First-principles data

At the PBEsol+DMFT level, Al1 N1 Ta1 Ti1 (P-6m2) shows a largest local d moment surviving at long times in the paramagnet of 0.122 μ_B, a largest instantaneous d-shell magnetic moment of 1.562 μ_B and a quasiparticle mass enhancement of 1.106.